Compound  Symmetry  Case  Functional  Remark  Result
CAtN  R3m  -  r2SCAN+D3(BJ)+SOC  -  average volume per atom 27.1 Å3/atom
Nb-Ru-Ti compound Nb$_3$Ru$_4$Ti  I4/mmm  on the lattice of Nb3Ru4Cu  DFT-HSE06  -  theoretical band gap 0.00 eV
RhCu  I41/amd  -  DFT-r2SCAN  -  mean density of states in a window of roughly ±0.2 eV centred on E$_F$ 1.247 states/eV per atom; average v$_F$ 2.192 10⁵ m/s
V-Co compound V$_3$Co$_7$  C2/m  +1% biaxial strain in the (100) plane  DFT-r2SCAN  -  theoretical band gap 0.00 eV
Ba$_3$ZnSe$_4$ (barium zinc selenide)  R$\bar{3}$c  -  DFT-HSE06  -  average electron effective mass 0.82 m0
W-Ni-Co-Cu compound WNiCoCu  F$\bar{4}$3m  -  MACE-MPA-0 (machine-learned potential)  doubtful: the cell is unstable against strain in DFT  elastic stiffness coefficient c$_{11}$ 208.5 GPa; elastic stiffness coefficient c$_{12}$ 235.8 GPa; elastic stiffness coefficient c$_{44}$ 161.2 GPa
Zr2MoAu  P4/mmm  -  DFT-r2SCAN  -  Debye temperature derived from elastic moduli 249.9 K
He  P6$_3$/mmc  at 1.5 GPa  HSE06+D3  -  average volume per atom 10.0 Å3/atom